Calculated properties

interfacial diffusion of Ge along the Ti-terminated Cu(111)–TiN(111) coincidence boundary, matched at 4:3 surface cells, rotated by 30°, TiN strained by -2.4% and -2.4%
functional: PBEsol
remark: the same calculation in r2SCAN missed its lab check; an idealized interface; may depend on the cell's width
migration energy of the Ge interstitial or interstitialcy along [-101]: 0.57 eV
migration energy of the Ge interstitial or interstitialcy along [1-21]: 0.57 eV

Ge diffusion along the Σ5 (310)[001] symmetric tilt grain boundary in fcc Rh
functional: r²SCAN
remark: this method missed its lab check; may depend on the cell's width
migration energy of the Ge interstitial or interstitialcy along [001]: 1.41 eV
migration energy of the Ge interstitial or interstitialcy along [1-30]: 1.35 eV